Relaxed structures from a DFT study of the reaction Sb(CH3)3(g) → Sb(CH3)2* + CH3* (dissociative adsorption; Sb(CH3)2 goes to the Sb atom and CH3 to the In atom) at two bonded surface atoms (bare In and bare Sb) on clean InSb(110)

They can include metastable forms and reference structures, such as a clean host or a free molecule. Learned potentials proposed many of the starting structures, and made any amorphous part.

A slab (C3H21In30Sb31), relaxed in r2SCAN+rVV10 with the first 24 atoms held:
85
Lattice="13.8336 0 0 0 13.0424 0 0 0 27.5" pbc="T T F"
H 0 1.01 6
H 4.611 1.01 6
H 9.222 1.01 6
H 2.306 3.898 6.024
H 6.917 3.898 6.024
H 11.528 3.898 6.024
H 0 7.532 6
H 4.611 7.532 6
H 9.222 7.532 6
H 2.306 10.419 6.024
H 6.917 10.419 6.024
H 11.528 10.419 6.024
In 0 0 7.429
In 4.611 0 7.429
In 9.222 0 7.429
Sb 2.306 4.891 7.429
Sb 6.917 4.891 7.429
Sb 11.528 4.891 7.429
In 0 6.521 7.429
In 4.611 6.521 7.429
In 9.222 6.521 7.429
Sb 2.306 11.412 7.429
Sb 6.917 11.412 7.429
Sb 11.528 11.412 7.429
In 2.302 3.164 9.684
In 6.92 3.167 9.691
In 11.527 3.169 9.689
In 2.307 9.684 9.684
In 6.915 9.682 9.682
In 11.525 9.684 9.685
Sb 4.611 1.537 9.756
Sb 9.224 1.533 9.759
Sb 13.83 1.533 9.756
Sb 4.611 8.05 9.757
Sb -0.001 8.055 9.761
Sb 9.221 8.051 9.76
Sb 2.303 4.76 12.027
Sb 6.921 4.757 12.043
Sb 11.53 4.76 12.04
In 0.001 6.404 12.033
In 4.614 6.391 12.019
In 9.223 6.401 12.032
Sb 2.303 11.289 12.026
Sb 6.916 11.28 12.028
Sb 11.518 11.274 12.036
In 4.615 12.926 12.023
In 9.217 12.926 12.031
In 13.821 12.915 12.017
Sb 0.001 1.544 14.296
Sb 4.622 1.565 14.301
Sb 9.205 1.558 14.315
Sb 0.009 8.063 14.329
Sb 4.606 8.051 14.289
Sb 9.216 8.063 14.322
In 2.305 3.193 14.408
In 11.524 3.182 14.422
In 2.323 9.707 14.399
In 6.9 9.7 14.404
In 11.53 9.699 14.418
In 6.911 3.234 14.462
In 9.202 5.922 16.126
In 13.828 5.901 16.112
In 9.24 12.442 16.088
In 13.829 12.445 16.086
In 4.636 12.46 16.08
In 4.581 6.122 16.316
Sb 2.302 4.518 16.896
Sb 11.514 4.538 16.925
Sb 2.325 11.089 16.892
Sb 6.93 11.065 16.903
Sb 11.537 11.056 16.923
Sb 6.882 4.586 16.955
H 1.512 8.356 18.655
Sb 4.096 7.555 18.887
H 1.58 6.75 19.433
C 2.02 7.746 19.399
H 4.508 10.185 19.376
C 4.864 9.293 19.887
H 5.951 9.274 19.868
H 4.128 5.16 20.131
H 5.687 5.962 20.4
C 4.608 6.104 20.381
H 1.946 8.221 20.377
H 4.5 9.273 20.914
H 4.261 6.453 21.354

A slab (C3H21In30Sb31), relaxed in r2SCAN+rVV10 with the first 24 atoms held:
85
Lattice="13.8336 0 0 0 13.0424 0 0 0 27.5" pbc="T T F"
H 0 1.01 6
H 4.611 1.01 6
H 9.222 1.01 6
H 2.306 3.898 6.024
H 6.917 3.898 6.024
H 11.528 3.898 6.024
H 0 7.532 6
H 4.611 7.532 6
H 9.222 7.532 6
H 2.306 10.419 6.024
H 6.917 10.419 6.024
H 11.528 10.419 6.024
In 0 0 7.429
In 4.611 0 7.429
In 9.222 0 7.429
Sb 2.306 4.891 7.429
Sb 6.917 4.891 7.429
Sb 11.528 4.891 7.429
In 0 6.521 7.429
In 4.611 6.521 7.429
In 9.222 6.521 7.429
Sb 2.306 11.412 7.429
Sb 6.917 11.412 7.429
Sb 11.528 11.412 7.429
In 2.302 3.166 9.689
In 6.919 3.164 9.683
In 11.528 3.168 9.687
In 2.306 9.683 9.682
In 6.913 9.684 9.683
In 11.53 9.684 9.684
Sb 4.61 1.537 9.756
Sb 9.225 1.533 9.757
Sb 13.831 1.533 9.759
Sb 4.61 8.05 9.758
Sb 0 8.052 9.76
Sb 9.222 8.054 9.761
Sb 2.3 4.757 12.04
Sb 6.918 4.759 12.027
Sb 11.525 4.758 12.04
In 4.607 6.391 12.02
In 9.221 6.403 12.032
In 13.831 6.4 12.03
Sb 2.303 11.282 12.027
Sb 6.917 11.29 12.025
Sb 11.534 11.275 12.035
In 0.001 12.927 12.031
In 4.605 12.927 12.024
In 9.232 12.916 12.019
Sb 9.216 1.544 14.299
Sb 0.013 1.558 14.316
Sb 4.597 1.564 14.304
Sb 0.005 8.065 14.318
Sb 4.614 8.054 14.286
Sb 9.213 8.062 14.327
In 6.912 3.195 14.41
In 11.527 3.182 14.422
In 2.32 9.703 14.402
In 6.901 9.708 14.395
In 11.525 9.7 14.417
In 2.308 3.235 14.459
In 0.014 5.924 16.122
In 9.217 5.903 16.112
In 9.227 12.444 16.087
In 13.812 12.442 16.087
In 4.588 12.456 16.079
In 4.629 6.127 16.316
Sb 6.908 4.523 16.898
Sb 11.535 4.54 16.923
Sb 2.291 11.066 16.901
Sb 6.9 11.085 16.89
Sb 11.518 11.055 16.924
Sb 2.332 4.585 16.951
H 7.646 8.413 18.794
Sb 5.083 7.551 18.9
H 7.611 6.716 19.343
C 7.15 7.697 19.448
H 4.735 10.19 19.381
H 3.26 9.32 19.855
C 4.348 9.309 19.888
H 4.914 5.147 20.127
H 3.415 6.051 20.423
C 4.501 6.121 20.388
H 7.216 8.031 20.483
H 4.698 9.28 20.92
H 4.885 6.441 21.356

A slab (C3H21In30Sb31), relaxed in r2SCAN+rVV10 with the first 24 atoms held:
85
Lattice="13.8336 0 0 0 13.0424 0 0 0 27.5" pbc="T T F"
H 0 1.01 6
H 4.611 1.01 6
H 9.222 1.01 6
H 2.306 3.898 6.024
H 6.917 3.898 6.024
H 11.528 3.898 6.024
H 0 7.532 6
H 4.611 7.532 6
H 9.222 7.532 6
H 2.306 10.419 6.024
H 6.917 10.419 6.024
H 11.528 10.419 6.024
In 0 0 7.429
In 4.611 0 7.429
In 9.222 0 7.429
Sb 2.306 4.891 7.429
Sb 6.917 4.891 7.429
Sb 11.528 4.891 7.429
In 0 6.521 7.429
In 4.611 6.521 7.429
In 9.222 6.521 7.429
Sb 2.306 11.412 7.429
Sb 6.917 11.412 7.429
Sb 11.528 11.412 7.429
In 2.303 3.167 9.69
In 6.92 3.164 9.684
In 11.528 3.169 9.688
In 2.308 9.681 9.68
In 6.913 9.684 9.683
In 11.531 9.684 9.684
Sb 4.611 1.536 9.756
Sb 9.226 1.533 9.757
Sb 13.832 1.534 9.758
Sb 4.611 8.049 9.759
Sb 0.001 8.051 9.76
Sb 9.222 8.055 9.76
Sb 2.3 4.761 12.039
Sb 6.918 4.762 12.026
Sb 11.524 4.761 12.038
In 4.607 6.395 12.026
In 9.22 6.407 12.033
In 13.83 6.402 12.033
Sb 2.304 11.278 12.026
Sb 6.917 11.284 12.028
Sb 11.535 11.272 12.036
In 0.002 12.923 12.026
In 4.606 12.923 12.021
In 9.231 12.912 12.017
Sb 9.218 1.542 14.294
Sb 0.014 1.563 14.303
Sb 4.6 1.565 14.297
Sb 4.612 8.05 14.299
Sb 0.005 8.064 14.324
Sb 9.212 8.062 14.33
In 6.915 3.195 14.405
In 11.527 3.183 14.419
In 2.319 9.703 14.403
In 6.898 9.706 14.403
In 11.524 9.7 14.421
In 2.309 3.234 14.453
In 0.016 5.918 16.122
In 9.223 5.897 16.108
In 9.225 12.447 16.087
In 4.588 12.463 16.081
In 13.815 12.455 16.08
In 4.633 6.112 16.318
Sb 6.916 4.514 16.895
Sb 11.537 4.535 16.923
Sb 2.333 4.573 16.949
Sb 2.288 11.076 16.897
Sb 6.898 11.088 16.896
Sb 11.522 11.066 16.921
H 7.624 8.421 18.741
Sb 5.068 7.536 18.902
H 7.601 6.769 19.419
C 7.131 7.751 19.442
H 4.701 10.168 19.396
H 3.199 9.301 19.772
C 4.282 9.282 19.869
H 4.969 5.133 20.139
H 3.443 5.993 20.428
C 4.528 6.095 20.397
H 7.184 8.166 20.448
H 4.572 9.24 20.918
H 4.899 6.426 21.366
